First-principles data

Mo(CO)6 adsorbed on a free sheet of graphene (coverage 0.77 per nm², intact) was studied in r²SCAN+rVV10, where its shortest nonbonded distance from adsorbate O to surface C equals 3.23 Å. A surface Zn atom (bonded to 3 O, and to O of the adsorbate; 1.5 Å below the adsorbate-free surface's top heavy atom) beside reacted H2O2 (split into HO2 (on Zn) and H (on O)) on bare non-crystalline InGaZnO4 (coverage = 0.86/nm2) was studied in HSE06 ΔSCF on r²SCAN+rVV10 geometries (remark: its lab check passed, but had no case like this; one small patch, and a learned potential made the glass; other products may be lower), where its core-level Zn 2p3/2 binding-energy shift (relative to the substrate's own line) equals 0.11 eV.